Simulation summary

According to diffusion Monte Carlo on cohesion (with LDA's fixed nodes), Cs₂O₂ (Immm, No. 71) has a cohesive energy by diffusion Monte Carlo of 2.91 eV per atom.